First-principles data

Calculations on Ga2Ge2O7 (C2/c) with MACE-MPA-0 (machine-learned potential) yield a compression modulus of 89 GPa.

Calculations on InSH (P-6m2) with RPA@r2SCAN (remark: doubtful: it includes the strain energy of another functional's geometry) yield a ΔH_f of 0.06 eV per atom.

With r2SCAN+rVV10, we obtain for tantalum nickel boride (TaNi2B4) (Immm) (P = 3 GPa) a density of states N(E) averaged over approximately E_F ± 0.2 eV of 0.365 states/eV per atom.

With PET-MAD-S 1.6 (machine-learned potential), we obtain for niobium gallium carbide (Nb2GaC) (R-3m) a ΔH_f of -0.59 eV per atom.

Calculations on Fe2Co3MnNi2 (Cmmm) with LDA (remark: not the ground state; doubtful) yield a density of states N(E) averaged over approximately E_F ± 0.2 eV of 0.885 states/eV per atom, a spin polarisation in the vicinity of the Fermi level of -17.98 %, an isotropic shear modulus μ (Hill approximation) of 143.8 GPa, a Hill-averaged Young's modulus of 360.9 GPa, a largest on-site spin moment of 2.141 μ_B and a magnetocrystalline anisotropy per atom (positive favours an easy axis over an easy plane) of 0.046 meV/atom.

With PET-OMat-S (machine-learned potential), we obtain for indium titanium aluminum antimonide (In2Ti2Al3Sb7) (R3m) a ΔH_f of -0.05 eV per atom.

With r2SCANh, we obtain for C3H3IN2O3 (P21/m) a computed lowest direct bandgap of 3.711 eV.

With DSH, we obtain for Pb2HgO2Cl2 (C2/m) (biaxially strained by +1.2% in the (010) plane) a computed energy band gap of 3.90 eV.

Calculations on FeN3O3Br (P63mc) (P = 3 GPa) with r2SCAN+D3(BJ) (remark: doubtful) yield a hole effective mass m_h* harmonically averaged over directions of 2.345 m_0.

With HSE06, we obtain for calcium tin telluride (CaSn2Te3) (P-3m1) (biaxially strained by +2% in the (0001) plane) a computed lowest direct bandgap of 0.950 eV, a hole effective mass m_h* harmonically averaged over directions of 0.161 m_0, an energy difference ΔE with respect to the unstrained lattice of 4.960 meV/atom and an average of the two in-plane principal stresses (tension taken as positive) of 1.236 GPa.

With MACE-MPA-0 (machine-learned potential), we obtain for Li2SnO3 (Cmc21) (remark: without LO-TO splitting) a top zone-centre optical mode of 627 cm-1.

Calculations on CeZrSbO6 (P312) with HSE06 (remark: doubtful) yield a computed energy band gap of 2.01 eV.

With rev-vdW-DF2, we obtain for TiSn2S3Se3 (R3) (+1% uniaxial strain along [11-20]) a V/N of 23.8 Å3/atom.

With PBEsol, we obtain for HfZr2CoNi2Al3 (Amm2) (biaxially strained by -2% in the (001) plane) a V/N of 15.1 Å3/atom.

With HISS, we obtain for chromium vanadium phosphide (CrV3P4) (Pm) (using the CrMn3P4 cell parameters) a density of states N(E) averaged over approximately E_F ± 0.2 eV of 0.339 states/eV per atom.

With HSE06, we obtain for intermetallic MgMnCuPt (F-43m) (remark: not the ground state) a ΔH_f of -0.52 eV per atom.